HISS+SOC run on GaBiIn2S6 in Cm, monoclinic (remark: doubtful: it includes the strain energy of another functional's geometry) finished: ΔE_mix vs. Cmc21 BiInS3 and Cmc21 GaInS3 = 93.76 meV atom⁻¹